DFT results

quartz (silicon(IV) oxide) (#154), tellurium dopant on an oxygen site, charge 0, atom: O with 2 Si at 1.61 to 1.62 Å, 4.9 Å from the defect / r²SCAN / QTAIM atomic charge of O in the ground state: -1.61 e / change in O Bader charge relative to the perfect crystal: 0.01 e
amorphous Al₂O₃ surface with OH at an areal density of 7.2 nm⁻², O atom (bonded to C, and to Al of the surface) of intact adsorbed HCHO, adsorbate coverage of 0.90 per nm² / r2SCAN on r2SCAN+rVV10 geometries (remark: one small patch, and a learned potential made the glass; the surface is metastable, as it has a lower form; at best metastable, as a reacted form is lower; less sure, as electrons probably drifted into a level that the hole pulls down) / Bader charge on O in the core-hole state, including the charge of the hole: -0.72 e / adsorbate Bader electron gain in the core-hole state (overstates charge transfer): 0.47
clean Si(100)-p(2×2) with buckled dimers, O atom (bonded to H and O, and to Si of the surface) of intact adsorbed H2O2, adsorbate coverage of 0.85 per nm² / r2SCAN on r2SCAN+rVV10 geometries (remark: at best metastable, as a reacted form is lower) / atoms-in-molecules (AIM) charge on O in the ground state: -0.83 e
baddeleyite-type hafnium(IV) oxide, complex of an interstitial fluorine atom and an interstitial fluorine atom, charge -2, atom: O with 3 Hf at 2.06 to 2.12 Å, 1 F at 2.25 Å and 2 O at 2.46 to 2.67 Å, 2.3 Å from the defect / r²SCAN / QTAIM atomic charge of O in the ground state: -1.27 e / change in O Bader charge relative to the perfect crystal: 0.02 e